Within transition-state theory on rev-vdW-DF2//r²SCAN+rVV10, the reaction O-H* + Ti(NMe2)4 → O-Ti(NMe2)3* + HNMe2 (Ti(NMe2)4 = tetrakis(dimethylamido)titanium) at a full inhibitor layer of acetic acid (bound by AcOH + OH* → C2H3O2* + H2O; 3.4 per nm²), less one molecule per cell, on amorphous SiO2 with 4.1 OH per nm² (1.45 nm² cell, gas at 10 Pa) (remark: not checked against measurements; from a constrained structure, not a true saddle; one patch of a glass that a learned potential made; the separated products may be too high; the slab has a lower form; with estimated vibrations) is found to have a log10 of the net turnover frequency in s⁻¹ at 150 °C, neglecting competing reactions of 2.7, a log10 of the net turnover frequency in s⁻¹ at 250 °C, neglecting competing reactions of 1.2 and a log10 of the net turnover frequency in s⁻¹ at 350 °C, neglecting competing reactions of 0.2.
Within transition-state theory on optB88-vdW//r²SCAN+rVV10, the reaction Hf(NEtMe)4 → C12H31HfN4* + H* (by C-H scission; Hf(NEtMe)4 = tetrakis(ethylmethylamido)hafnium) at a full inhibitor layer of acetylacetone (enol) (bound by Hacac → C5H7O2* + ½ H2; 2.5 per nm²) on bare Ru(0001) slab (cell footprint 1.57 nm², gas pressure set to 10 Pa) (remark: not checked against measurements; a product has no bond to the surface, and might desorb; an unconfirmed saddle; assumes that the H is carried off; the inhibitors move aside, over an unknown barrier; with estimated vibrations) is found to have a log10 of the net turnover frequency in s⁻¹ at 150 °C, neglecting competing reactions of -10.0, a log10 of the net turnover frequency in s⁻¹ at 250 °C, neglecting competing reactions of -9.3 and a log10 of the net turnover frequency in s⁻¹ at 350 °C, neglecting competing reactions of -8.9.
The reaction O-H* + HfCp2Me2 → O-Hf(C5H5)2Me* + CH4 (HfCp2Me2 = bis(cyclopentadienyl)dimethylhafnium) at a full inhibitor layer of aniline (bound by aniline + OH* → C6H6N* + H2O; 4.2 per nm²) on a-HfO2 slab with 6.7 surface OH per nm² (cell footprint 1.19 nm², gas pressure set to 10 Pa) was studied in transition-state theory on ωB97M-V//r²SCAN+rVV10 (remark: not checked against measurements; from a constrained structure, not a true saddle; one patch of a glass that a learned potential made; the final products' energy is unknown; with estimated vibrations), where its log10 of the net turnover frequency in s⁻¹ at 150 °C, neglecting competing reactions equals -64.3, its log10 of the net turnover frequency in s⁻¹ at 250 °C, neglecting competing reactions equals -52.5 and its log10 of the net turnover frequency in s⁻¹ at 350 °C, neglecting competing reactions equals -44.5.
The reaction C3H9OSi* + H2 → C3H10OSi + H* at a full inhibitor layer of hexamethyldisilazane (bound by SiMe3(NHSiMe3) + H* → SiC3H9* + SiC3H11N; 2.7 per nm²) on a-Al2O3 slab with 7.2 surface OH per nm² (cell footprint 1.11 nm², gas pressure set to 10 Pa) was studied in transition-state theory on ωB97M-V//r²SCAN+rVV10 (remark: r2SCAN+rVV10 missed its lab check on layers' densities and losses; one patch of a glass that a learned potential made; the slab has a lower form), where its log10 of the net turnover frequency in s⁻¹ at 150 °C, neglecting competing reactions equals -20.0, its log10 of the net turnover frequency in s⁻¹ at 250 °C, neglecting competing reactions equals -14.8, its log10 of the net turnover frequency in s⁻¹ at 350 °C, neglecting competing reactions equals -11.7 and its log10 of the net turnover frequency in s⁻¹ at 450 °C, neglecting competing reactions equals -9.7.
The reaction Ru(tmm)(CO)3 → Ru(tmm)(CO)2* + CO* (Ru(tmm)(CO)3 = tricarbonyl(trimethylenemethane)ruthenium) at a full inhibitor layer of butanal (bound by butanal → C4H7O* + ½ H2; 4.0 per nm²), less one molecule per cell, on bare W(110) (1.48 nm² cell, gas at 10 Pa) was studied in transition-state theory on r²SCAN+rVV10 (remark: not checked against measurements; from a constrained structure, not a true saddle; the inhibitors move aside, over an unknown barrier; the rate leaves out the wait in a deeper state, so may be far too fast; the top may be a constrained point on the way into the layer; with estimated vibrations), where its log10 of the net turnover frequency in s⁻¹ at 150 °C, neglecting competing reactions equals -1.6, its log10 of the net turnover frequency in s⁻¹ at 250 °C, neglecting competing reactions equals -2.0 and its log10 of the net turnover frequency in s⁻¹ at 350 °C, neglecting competing reactions equals -2.2.
The reaction NH2* + ethanedithiol → C2H5S2* + NH3 (ethanedithiol = 1,2-ethanedithiol) on a-Si3N4 with 4.3 NH2/nm² and 4.3 NH/nm² (cell footprint 1.16 nm², gas pressure set to 10 Pa) was studied in transition-state theory on r²SCAN+rVV10 (remark: this method missed its lab check on sticking probabilities; a higher saddle may lie on the way; its edge-sharing tetrahedra may be unusually reactive; one patch of a glass that a learned potential made; the saddle covers only part of the step; the slab has a lower form), where its log10 of the net turnover frequency in s⁻¹ at 150 °C, neglecting competing reactions equals -4.3, its log10 of the net turnover frequency in s⁻¹ at 250 °C, neglecting competing reactions equals -3.8, its log10 of the net turnover frequency in s⁻¹ at 350 °C, neglecting competing reactions equals -3.4 and its log10 of the net turnover frequency in s⁻¹ at 450 °C, neglecting competing reactions equals -3.1.
The reaction MoF6 → MoF5* + F* at a full inhibitor layer of acetylacetone (enol) (bound by Hacac → C5H7O2* + ½ H2; 3.4 per nm²) on clean (100)-oriented TiN surface (cell footprint 1.78 nm², gas pressure set to 10 Pa) was studied in transition-state theory on optB88-vdW//r²SCAN+rVV10 (remark: not checked against measurements; a product has no bond to the surface, and might desorb; each molecule is taken to wait as the bound ion; from a constrained structure, not a true saddle; its electronic state is in doubt; the adsorbed precursor is ionized, so this holds only at about one per cell; the product can fall back, so it assumes a further step that takes 1 s; the top may be a constrained point on the way into the layer; with estimated vibrations), where its log10 of the net turnover frequency in s⁻¹ at 250 °C, neglecting competing reactions equals -4.7, its log10 of the net turnover frequency in s⁻¹ at 400 °C, neglecting competing reactions equals -1.3 and its log10 of the net turnover frequency in s⁻¹ at 550 °C, neglecting competing reactions equals 0.2.
Within transition-state theory on r²SCAN+rVV10, the reaction [C4H9S]* + Ru(tmm)(CO)3 → [C4H9S]Ru(tmm)(CO)2* + CO (Ru(tmm)(CO)3 = tricarbonyl(trimethylenemethane)ruthenium) at a full inhibitor layer of butanethiol (bound by BuSH → C4H9S* + ½ H2; 5.9 per nm²) on bare Mo(110) (1.54 nm² cell, gas at 10 Pa) (remark: not checked against measurements; from a constrained structure, not a true saddle; other bonds change too; the final products' energy is unknown; with estimated vibrations) is found to have a log10 of the net turnover frequency in s⁻¹ at 150 °C, neglecting competing reactions of -38.7, a log10 of the net turnover frequency in s⁻¹ at 250 °C, neglecting competing reactions of -31.8 and a log10 of the net turnover frequency in s⁻¹ at 350 °C, neglecting competing reactions of -27.2.